First-principles data

Sr2Au4InSn3 (P-4m2), Al substituting for In, 1 in 4
functional: DFT (r2SCAN)
density of states N(E) averaged over approximately EF ± 0.4 eV: 0.375 states/eV per atom

Co7Ge6Hf4 (Im-3m)
functional: vdW-DF-cx
density of states N(E) averaged over approximately EF ± 0.4 eV: 0.523 states/eV per atom

Ta2NiSi2 (C2/m)
functional: DFT (r2SCAN)
density of states N(E) averaged over approximately EF ± 0.4 eV: 0.262 states/eV per atom
Voigt–Reuss–Hill shear modulus: 143.3 GPa
Hill Young's modulus EH: 357.0 GPa
polycrystalline Poisson's ratio ν (Hill average): 0.245
polycrystalline longitudinal elastic wave velocity vl: 6.112 km/s
vt (polycrystal): 3.551 km/s

TaW4N5 (P-6m2), neutral N vacancy (site 3 of 3), 40-atom cell
functional: v2-sregTM
density of states N(E) averaged over approximately EF ± 0.4 eV: 0.410 states/eV per atom

AsN2SbTi4 (P-6m2), point defect Si_As, 1 in every 4 substituted
functional: DFT (r2SCAN)
density of states N(E) averaged over approximately EF ± 0.4 eV: 0.523 states/eV per atom

Fe3PdTi4 (P4/mmm)
functional: DFT (PBEsol)
density of states N(E) averaged over approximately EF ± 0.4 eV: 0.900 states/eV per atom
spin polarization near EF: 14.27 %
highest spin magnetic moment among all atomic sites: 0.460 μB

AgCaLaMg (P4mm)
functional: DFT (PBEsol)
density of states N(E) averaged over approximately EF ± 0.4 eV: 0.856 states/eV per atom

Al6ScTi (P4/mmm), neutral point defect Vac_Al (next to 8 Al, 2 Sc and 2 Ti), 32-atom supercell
functional: TM
density of states N(E) averaged over approximately EF ± 0.4 eV: 0.381 states/eV per atom